[r2SCAN on HSE06 geometries] zinc-blende Si₀.₅Ge₀.₅ (No. 216), Mn interstitial, an ordered alloy, charge +1, spin 2, about C3v symmetry, nucleus: Ge with 4 Si at 2.39 to 2.47 Å and 1 Mn at 2.83 Å, 2.83 Å from the atom with the most spin, mean of 3 alike (remark: the isotropic part lacks core polarization): isotropic component of the germanium-73 hyperfine tensor = -2.04 MHz, ⁷³Ge anisotropic hf coupling A_aniso (A∥ = A_iso + 2A_aniso) = 0.25 MHz
[DD-PBE0 on HSE06 geometries] diamond-cubic germanium (No. 227), H interstitial next to a substitutional Si atom, at the measured lattice, charge 0, spin 1/2, about C3v symmetry, nucleus: Ge with 4 Ge at 2.44 to 2.45 Å, 5.91 Å from the atom with the most spin, mean of 3 alike (remark: this charge is never the stable one; probably depends on the cell's size; the isotropic part lacks core polarization): isotropic component of the germanium-73 hyperfine tensor = -17.5 MHz, ⁷³Ge anisotropic hf coupling A_aniso (A∥ = A_iso + 2A_aniso) = -0.28 MHz
[HSE06] alpha-quartz germanium dioxide, O-site F next to Ge-site Al, charge +1, spin 1/2, about C1 symmetry, nucleus: Ge with 4 O at 1.73 to 1.74 Å, 3.54 Å from the atom with the most spin (remark: HSE06, which gave the structure, may spread the hole too far; the isotropic part lacks core polarization): isotropic component of the germanium-73 hyperfine tensor = 1.34 MHz, ⁷³Ge anisotropic hf coupling A_aniso (A∥ = A_iso + 2A_aniso) = -0.06 MHz